{"formula": "PbHg2SeTe2", "sg": "No. 8", "xc": "DFT (PBEsol)", "E_f [eV per atom]": -0.2}